Calculated properties

We ran GGA-PBEsol on D022 Pd3Ta (I4/mmm) and found that its DOS within ~0.4 eV of EF is 0.390 states/eV per atom.